Simulation summary

Formula & Symmetry & System & Functional & Remark & Result \\
\hline
wurtzite AlN & P63mc & Sc on Al's site next to a vacancy of Al, charge -1, spin 1, about Cs symmetry, nucleus: N with 4 Al at 1.88 to 1.90 Å, 2.9 Å from the atom with the most spin, mean of 2 alike & r2SCAN on HSE06 geometries & - & quadrupolar coupling constant C$_Q$ for nitrogen-14 -0.03 MHz; site spin magnetisation (Voronoi-cell integration) 0.037 electrons \\
α-In$_2$Se$_3$-type Ga$_2$Se$_2$Te QL, atomic order Se-Ga-Te-Ga-Se (bottom first) & - & relaxed starting from the polar arrangement, bottom metal 4-fold, top metal 6-fold coordinated & DFT-LDA & not checked against measurements; the polar form is unstable; another form is lower than the polar one & unit-cell parameter 3.790 Å \\
initially bare rutile SnO2(110), after adsorbing 1.6 HF per nm² & - & 1.29 nm² cell & r2SCAN+rVV10 & sensitive to the slab's thickness & vacuum-referenced VBM of the slab's upper half -7.99 eV; LUMO level of the upper half of the slab relative to vacuum -6.41 eV \\
amorphous Ga-Zn oxide (Ga:Zn = 5:1) & - & Ga atom (neighbours O at 1.83, 1.85 and 1.86 Å; H at 1.56 Å; nearest metal Ga at 2.87 Å; 1.56 Å from the defect) at an O vacancy holding one H (charge +1; as H on metal; the missing O was bonded to 2 Ga and 1 Zn; nearest metals Ga at 1.6 Å, Zn at 2.3 Å, Ga at 2.8 Å, Ga at 2.8 Å and Ga at 3.2 Å) & LAK on r2SCAN geometries & such values missed their lab check; a learned potential made the glass & ⁷¹Ga quadrupolar coupling constant C_Q -21.4 MHz; electric-field-gradient (EFG) asymmetry η 0.45 \\
an extra Fe atom in hydrogenated amorphous silicon nitride (SiN:H) with 20% H & - & charge 0, mean over cells & r2SCAN meta-GGA & the glass is a bond-switching model; the guest binds to a flaw of the glass in some cells & Bader charge of Fe in the initial state of the migration 1.02 e; net magnetic moment (spin) before the hop 3.5 μB; NN distance of Fe (initial state, IS, of the migration path) 1.77 Å; elastic strain energy of the glass network at the start of migration 3.71 eV \\
amorphous In-Ga-Zn-O (In:Ga:Zn = 10:1:1) & - & O atom (neighbours Ga at 1.84 Å (which has 4 O), In at 2.02 Å (6 O), In at 2.10 Å (6 O); 2.98 Å from the defect) at an O vacancy (charge 0; the missing O was bonded to 2 Ga and 1 Zn; nearest metals Ga at 1.5 Å, Ga at 1.7 Å, Zn at 2.1 Å, Ga at 3.2 Å and In at 3.5 Å) & r2SCAN with half a core hole & such values missed their lab check; a learned potential made the glass; it may ionize in a larger cell & shift in the O K-edge absorption threshold with respect to the same atom without the defect -0.59 eV; defect-induced shift of the same atom's O K-edge absorption centroid 0.32 eV \\
alpha-Al$_2$O$_3$ & - & hafnium–chlorine defect pair ($\mathrm{Hf_{Al}}$–$\mathrm{Cl_{O}}$), charge +1, spin 1/2, about C1 symmetry, nucleus: Al with 6 O at 1.81 to 1.99 Å, 3.19 Å from the atom with the most spin & HSE06 hybrid DFT & the isotropic part lacks core polarization & isotropic ²⁷Al HFCC 15.0 MHz; ²⁷Al anisotropic hyperfine constant b (A∥ = a + 2b) 0.77 MHz \\
reaction cyclo[CH2CH2CHCHCH]* → CpH* + H* on Al/Cu-terminated η2-CuAl(001) (axes b < c < a) & - & - & rev-vdW-DF2 & not checked against measurements & ΔE of reaction with adsorbates at infinite separation 0.17 eV \\
amorphous In-Ga-Zn-O (In:Ga:Zn = 1:4:1) & - & H atom (neighbours Ga at 1.57 Å (which has 4 O); nearest O at 2.52 and 2.61 Å) at an O vacancy with one H 2.6 Å away (charge -1; as H on metal; the missing O was bonded to 1 In and 2 Ga; the metals nearest to the vacant site are Ga at 1.4 Å, In at 1.9 Å, Ga at 2.1 Å, Zn at 3.1 Å and Ga at 3.4 Å) & r2SCAN meta-GGA & such values missed their lab check, which had only other elements; a learned potential made the glass; metals trap two of the electrons, and in HSE06 such forms are almost never as stable as charge +1 & C_Q(²H) 0.070 MHz; electric-field-gradient (EFG) asymmetry η 0.12 \\
ZrO$_2$/SiO$_2$ (IL)/Si(001) & - & O atom (bonded to 2 Si at 1.65 to 1.66 Å with an angle of 142°; 3.0 Å from the defect's centre; 0.1 Å into the Si from the Si/SiO2 interface at the channel's upper face) at interstitial H (charge 0; spin moment 1 μB; 1.3 Å into the amorphous SiO2 from the Si/SiO2 interface at the channel's upper face) in a stack & PBEsol ΔSCF on HSE06 geometries & atoms' shifts narrowly missed their lab check; one small model of the interface; includes this model's interface dipole & initial-state ΔE$_B$ of O 1s relative to the mean line in amorphous SiO$_2$ on the channel's upper surface without the defect 0.09 eV; screening part of the O 1s core-level binding-energy shift vs. the average line in defect-free a-SiO$_2$ on the channel's upper face -1.09 eV \\
gaseous W(CO)4(thf)⁻ & - & doublet, anion of: tetracarbonyl(tetrahydrofuran)tungsten & ωB97X-D3(BJ) & - & largest ∠C–W–O 176 deg \\
Ti atom inserted into amorphous Ta$_{50}$C$_{25}$N$_{25}$ & - & initially placed in the largest voids and relaxed, averaged over sites & PBEsol on r2SCAN geometries & the same calculation in r2SCAN missed its lab check; a learned potential made the glass; a lower path may be missing; the glass settled further at some sites; an estimate, as the glass settled further at some sites; single hops understate the barrier to diffusion & transition-state solution energy for the easiest hop, relative to bulk titanium 0.55 eV \\